DFT results

With r2SCAN meta-GGA, we obtain for ZrIrCu (Cmcm) (at 10 GPa) a V/N of 15.6 Å3/atom.